Computed values

A15 Nb3Si (Pm-3n, #223), at 8 gigapascals by PBE -> density of states N(E) averaged over approximately EF ± 0.2 eV 1.274 states/eV per atom
RbC8 (P6/mmm, #191), uniaxial [0001] strain of -2% by LDA -> average lateral strain 0.044 %
ordered AlP0.5Sb0.5 (R3m, #160) by AM05 -> atomic volume 25 Å³ per atom
MoO3 (Ama2, #40) by r²SCAN+D3(BJ) (remark: doubtful) -> avg. NN distance rNN 1.747 Å, lattice parameter a 6.637 Å, b-axis length 9.230 Å, cell length c 3.961 Å, average Mo-site bond length (4 nearest neighbors) 1.792 Å